According to r²SCAN, RuRh2Pt (space group I-4m2) has an average volume per atom of 14 Å3/atom. According to r²SCAN, Mg<sub>2</sub>ScPN<sub>4</sub> (space group Pmn2<sub>1</sub>, No. 31) has a formation energy per atom of -1.3 eV per atom.